First-principles data

Task: estimate the PET-MAD-S 1.6 (machine-learned potential) result for a neutral Mg monovacancy in BaMg₄La in #216 (relative to the pure elements, supercell of 24 atoms).
Answer: E_f 1.20 eV

Q: What does r2SCAN meta-GGA give for the (001) surface of ZrTa2C3 in Immm (9.6 Å film) (remark: doubtful: it includes the strain energy of another functional's geometry)?
A: The surface formation energy is 3.90 J/m^2.

Q: What does rVV10 give for Sn2GeZnO4 in Pm (remark: doubtful: the cell and its end members may not have kept one structure)?
A: The ΔE_mix vs. Pmm2 Sn₃ZnO₄ and Pmm2 Ge₃ZnO₄ is 4.485 meV per atom.

Task: estimate the r2SCAN meta-GGA result for a neutral Al monovacancy (site 4 of 4) in InAl₂N₃ in #156 (supercell size: 48 atoms) (remark: doubtful: the moment doesn't fit the electron count, so bands are partly filled on this k-mesh).
Answer: calculated max. energy gap near E_F 0.583 eV and calculated gap between the highest occupied and lowest unoccupied levels 0.000 eV

Q: What does DFT (PBEsol) give for a Si-on-P substitution in ordered In₀.₅Al₀.₅P₀.₅As₀.₅ in #160 (+3% biaxial strain in the (0001) plane (indexed on the ordered cell), 1 in 7)?
A: The unit cell dimension a is 4.195 Å, the unit cell dimension c is 19.81 Å, the average distance from the dopant site to its 4 nearest neighbors is 2.531 Å and the volumetric strain based on volume per atom is 0.372 %.

Q: What does r2SCAN meta-GGA give for Li substituting for Hg in AgHgAsS3 in Cc (25% Li)?
A: The unit cell dimension a is 6.588 Å, the b-axis length is 11.40 Å, the unit cell dimension c is 7.829 Å, the average distance from the dopant site to its 4 nearest neighbors is 2.510 Å and the volumetric strain based on volume per atom is -2.993 %.

Task: estimate the DFT (PBEsol) result for a (11-20) slab of ordered InP₀.₄As₀.₆ in #160 (t_film = 6.4 Å).
Answer: EA 4.59 eV

Task: estimate the DFT (PBE) result for a (0001) slab of phenacite-type Ge₃N₄ (t_film = 6.2 Å).
Answer: average distance from each atom to its closest neighbor 1.811 Å, slab thickness between the outermost nuclei 5.328 Å and shortest interatomic contact 1.761 Å

Task: estimate the PBE+D3(BJ) result for an atomically thin sheet of BiSbTe₃ in #160 (2-layer stack).
Answer: calculated electronic band gap 0.46 eV

Q: What does DFT (PBE) give for the (001) surface of TaP4 in C2/c (11.1 Å film)?
A: The E_vac − E_F is 5.09 eV.

Q: What does DFT-LDA give for an atomically thin sheet of PbBrI in #160 (3-layer stack) (remark: doubtful)?
A: The EA is 4.48 eV.

Task: estimate the DFT (PBE) result for a Mo-on-W substitution in a sheet of WTe₂ (on 1 of 12 sublattice sites).
Answer: IP 4.70 eV